## elementary step *NO → *N + *O on Rh(100)
rev-vdW-DF2 results
N-O separation at the saddle point for the dissociating bond: 1.74 angstrom
abs(ν_imag) at the TS, rigid slab: 443 cm^-1
net Bader charge of the adsorbate at the transition state: -0.99 e
change in forward activation energy on including zero-point energy: -0.05 eV